The 119Sn Mössbauer spectrum of InSnSb [R3m] was studied in r2SCAN+rVV10, where its mean isomer shift δ with respect to CaSnO3 or SnO2 equals 2.60 mm/s.
Within r²SCAN, the 119Sn Mössbauer spectrum of LaMgNiSn2 [P4/nmm] is found to have a mean isomer shift δ with respect to CaSnO3 or SnO2 of 1.77 mm/s.
Within r²SCAN, the 119Sn Mössbauer spectrum of Co3Mn3Sn2O16 [Cm] is found to have a mean isomer shift δ with respect to CaSnO3 or SnO2 of 0.23 mm/s.
The 119Sn Mössbauer spectrum of Ba2Pd3GaSn4 [P-4m2] was studied in r²SCAN, where its mean isomer shift δ with respect to CaSnO3 or SnO2 equals 1.98 mm/s.
Within r²SCAN, the 119Sn Mössbauer spectrum of SrMg3Sn2 [C2/m] is found to have a mean isomer shift δ with respect to CaSnO3 or SnO2 of 1.91 mm/s.
The 119Sn Mössbauer spectrum of LaIr2Sn4 [Pnma] was studied in r²SCAN, where its mean isomer shift δ with respect to CaSnO3 or SnO2 equals 1.79 mm/s.
Within r²SCAN, the 119Sn Mössbauer spectrum of Y2Pt3ZnSn4 [P-4m2] is found to have a mean isomer shift δ with respect to CaSnO3 or SnO2 of 1.53 mm/s.
Within r²SCAN, the 119Sn Mössbauer spectrum of Ba2CaMg3Sn4 [P-4m2] is found to have a mean isomer shift δ with respect to CaSnO3 or SnO2 of 2.04 mm/s.
The 119Sn Mössbauer spectrum of La3Pd6Sn5 [Pmmn] was studied in r²SCAN, where its mean isomer shift δ with respect to CaSnO3 or SnO2 equals 1.84 mm/s.
Within r²SCAN, the 119Sn Mössbauer spectrum of Sr3Sn5 [Cmcm] is found to have a mean isomer shift δ with respect to CaSnO3 or SnO2 of 2.25 mm/s.
Within r²SCAN, the 119Sn Mössbauer spectrum of Pb3Y2Sn3S12 [Pmc21] is found to have a mean isomer shift δ with respect to CaSnO3 or SnO2 of 1.18 mm/s.
Within r²SCAN, the 119Sn Mössbauer spectrum of La3Ni2Sn3 [Cmcm] is found to have a mean isomer shift δ with respect to CaSnO3 or SnO2 of 1.85 mm/s.
The 119Sn Mössbauer spectrum of BaSn2S3 [Pm] was studied in r2SCAN+rVV10, where its mean isomer shift δ with respect to CaSnO3 or SnO2 equals 3.17 mm/s.
The 119Sn Mössbauer spectrum of YNbPd2Sn2 [Pmn21] was studied in r²SCAN, where its mean isomer shift δ with respect to CaSnO3 or SnO2 equals 1.62 mm/s.
Within r²SCAN, the 119Sn Mössbauer spectrum of Sr4Sn5Si2 [P2/m] is found to have a mean isomer shift δ with respect to CaSnO3 or SnO2 of 2.27 mm/s.
Within r²SCAN, the 119Sn Mössbauer spectrum of MgRu4Sn6 [I-42m] is found to have a mean isomer shift δ with respect to CaSnO3 or SnO2 of 1.93 mm/s.